First-principles data

When the neutral H vacancy (V<sub>H</sub>) (site 1 of 2) in ClH<sub>3</sub>K<sub>4</sub> (space group Cmmm, #65) (48-atom cell, from the pure elements) is calculated with hybrid DFT (HSE06) (remark: doubtful: it includes the strain energy of another functional's geometry), the formation enthalpy is 1.08 eV. When FePtNi4 (space group P2/m) is calculated with DFT (r2SCAN), the density of states within about 0.4 eV of the Fermi energy is 0.803 states/eV per atom, the spin polarisation near the Fermi level is -65.37 %, the modulus of rigidity (Hill average) is 100.3 GPa, the Hill-averaged Young's modulus is 260.7 GPa, the highest spin moment of any atom is 3.292 μB and the isotropic Poisson ratio (VRH) is 0.300. We ran r2SCAN+rVV10 on C incorporated on the B sublattice (C<sub>B</sub>) in B<sub>2</sub>Cr<sub>2</sub>Ni (space group P4/mbm, #127) (1 in 16) and found that its density of states within about 0.4 eV of the Fermi energy is 0.688 states/eV per atom. We ran hybrid DFT (HSE06) on the (11-20) face of AlC<sub>2</sub>SiTi<sub>4</sub> (space group P-6m2, #187) (4.5 Å film) and found that its density of states within about 0.2 eV of the Fermi energy is 0.364 states/eV per atom. When the neutral Pt vacancy (V<sub>Pt</sub>) in Co<sub>3</sub>Pt (space group I4/mmm, #139) (32-atom cell) is calculated with DFT (r2SCAN), the density of states within about 0.4 eV of the Fermi energy is 0.814 states/eV per atom, the spin polarisation near the Fermi level is -70.14 %, the total magnetization of the cell is 49.58 μB and the highest spin moment of any atom is 2.094 μB. We ran RS-DDH on a neutral Cl-on-Br antisite (Cl<sub>Br</sub>) in ordered LiCl<sub>0.75</sub>Br<sub>0.25</sub> (space group Pm-3m, #221) (32-atom cell) and found that its calculated maximum bandgap in the neighbourhood of the Fermi energy is 8.567 eV and its calculated HOMO-LUMO gap is 8.567 eV. We ran DFT (LDA) on NiAs-type TiSe (space group P63/mmc) and found that its density of states within about 0.4 eV of the Fermi energy is 0.723 states/eV per atom. We ran PET-OMat-S (machine-learned potential) on Sc incorporated on the Ir sublattice (Sc<sub>Ir</sub>) in CsCl-type AlIr (1 in 16) and found that its energy of substitution is 1.88 eV. We ran DFT (r2SCAN) on neutral interstitial H (H<sub>i</sub>) in BaCuSi (space group P4/nmm, #129) (24-atom cell, from the pure elements) and found that its formation enthalpy is -0.37 eV. When the (010) face of GeMo<sub>3</sub>Si<sub>5</sub> (space group Imm2, #44) (9.6 Å film) is calculated with DFT (r2SCAN), the density of states within about 0.2 eV of the Fermi energy is 0.491 states/eV per atom. We ran rVV10 on O<sub>6</sub>PdPtRu (space group P312, #149) and found that its density of states within about 0.4 eV of the Fermi energy is 0.430 states/eV per atom, its spin polarisation near the Fermi level is -71.68 %, its modulus of rigidity (Hill average) is 40.20 GPa, its Hill-averaged Young's modulus is 103.0 GPa, its frequency of the highest optical mode at Γ in the computed cell is 551.4 1/cm and its highest spin moment of any atom is 1.188 μB. We ran DFT (PBEsol) on Al<sub>6</sub>Co<sub>5</sub>Fe (space group Cmmm, #65) and found that its density of states within about 0.4 eV of the Fermi energy is 0.447 states/eV per atom. When a neutral Pt self-interstitial (Pt<sub>i</sub>) in La<sub>3</sub>Pt<sub>2</sub>RhSn<sub>3</sub> (space group P31m, #157) (27-atom cell) is calculated with rMS-RPBEl, the density of states within about 0.4 eV of the Fermi energy is 0.434 states/eV per atom. We ran MACE-MPA-0 (machine-learned potential) on the (010) face of CoNi<sub>2</sub>Te<sub>2</sub> (space group Ibam, #72) (20.7 Å film) and found that its γ<sub>surf</sub> is 0.16 J/m^2. In the lab, CdCu2S4Si (orthorhombic, Pmn21) shows a density of 4.27 g/cm³ (X-ray density). When CdCu<sub>2</sub>S<sub>4</sub>Si (space group I-42m, #121) is calculated with hybrid DFT (HSE06), the unit-cell parameter a is 5.474 Å, the c is 10.38 Å, the density is 4.227 g/cm^3, the mean nearest-neighbor separation is 2.240 Å and the shortest nearest-neighbor distance is 2.141 Å. We ran DFT (r2SCAN) on Ga incorporated on the Si sublattice (Ga<sub>Si</sub>) in Ca<sub>2</sub>GeN<sub>4</sub>Si (space group I-4, #82) (1 in 4) and found that its total magnetization of the cell is 1 μB and its highest spin moment of any atom is 0.124 μB. When Ag<sub>2</sub>Br<sub>4</sub>Hg (space group I-4, #82) is calculated with DFT (PBEsol), the ΔH<sub>f</sub> is -0.47 eV per atom. When Sb incorporated on the Si sublattice (Sb<sub>Si</sub>) in gamma-O<sub>7</sub>Si<sub>2</sub>Y<sub>2</sub> (space group P2<sub>1</sub>/c, #14) (1 in 8) is calculated with PET-OMat-S (machine-learned potential), the energy of substitution is 6.38 eV. When Cl incorporated on the O sublattice (Cl<sub>O</sub>) in O<sub>6</sub>PtRa<sub>2</sub>Sc (space group Fm-3m, #225) (1 in 24) is calculated with r2SCAN+rVV10, the density of states within about 0.4 eV of the Fermi energy is 0.510 states/eV per atom. When the (100) face of In<sub>3</sub>Mg<sub>2</sub>Pd<sub>2</sub> (space group C2/m, #12) (13.7 Å film) is calculated with vdW-DF-cx (remark: doubtful), the density of states within about 0.2 eV of the Fermi energy is 0.481 states/eV per atom. We ran PET-OMAD-S (machine-learned potential) on Br<sub>4</sub>CsLi<sub>2</sub>Rb (space group Imm2, #44) and found that its volume is 31.8 Å3/atom. We ran hybrid DFT (HSE06) on NiPTa<sub>4</sub> (space group P4/mcc, #124) and found that its density of states within about 0.4 eV of the Fermi energy is 0.501 states/eV per atom. We ran PBEsol+DMFT on PdPtSe<sub>2</sub>Te<sub>2</sub> (space group Pc, #7) and found that its maximum long-time d-shell magnetic moment in the paramagnetic phase is 0.039 μB and its largest equal-time local magnetic moment of any d shell is 0.815 μB. We ran PET-OMat-S+D3(BJ) (machine-learned potential) on N<sub>2</sub>S<sub>2</sub>Sr<sub>5</sub> (space group C2/m, #12) and found that its ΔH<sub>f</sub> is -1.35 eV per atom. We ran DFT (PBEsol) on H<sub>2</sub>O<sub>5</sub>Sr<sub>3</sub>V<sub>2</sub> (space group Immm, #71) (remark: not the ground state) and found that its density of states within about 0.4 eV of the Fermi energy is 0.389 states/eV per atom, its spin polarisation near the Fermi level is 55.68 %, its modulus of rigidity (Hill average) is 69.90 GPa, its Hill-averaged Young's modulus is 175.0 GPa, its highest spin moment of any atom is 1.261 μB and its isotropic Poisson ratio (VRH) is 0.251. We ran PET-OMAD-S (machine-learned potential) on the (001) surface of VGa2Al8 (space group P-1) (20.8 Å film) and found that its γ<sub>surf</sub> is 0.88 J/m^2. We ran DFT (PBEsol) on the (101) face of ordered Ba<sub>2</sub>As<sub>0.5</sub>P<sub>0.5</sub> (space group P4/mmm, #123) (13.2 Å film) and found that its vacuum work function is 2.04 eV. When a neutral Ag-on-Cu antisite in Pd3AgCu2 (space group P4/mmm) (24-atom cell) is calculated with hybrid DFT (HSE06), the density of states within about 0.4 eV of the Fermi energy is 0.358 states/eV per atom. We ran DFT (r2SCAN) on PbRhSc<sub>3</sub>SiY<sub>3</sub> (space group P-6, #174) (remark: doubtful: the average over energy may be far from the value at the Fermi level itself, and can even change the other way) and found that its density of states within about 0.4 eV of the Fermi energy is 1.004 states/eV per atom. When the neutral H vacancy (V<sub>H</sub>) in antiperovskite HNa<sub>3</sub>Te (40-atom cell) is calculated with DFT (r2SCAN), the average outward breathing displacement of the defect's nearest neighbours is 0.043 Å and the maximum host-atom displacement is 0.043 Å. We ran DFT (r2SCAN) on Au<sub>3</sub>Cu<sub>9</sub>Pd<sub>2</sub> (space group I4/mmm, #139) and found that its volume is 14.6 Å3/atom. When the (10-10) face of IrMg<sub>3</sub>Pt<sub>2</sub>Y<sub>3</sub> (space group P-62m, #189) (12.6 Å film) is calculated with hybrid DFT (HSE06), the calculated electronic band gap is 0.00 eV.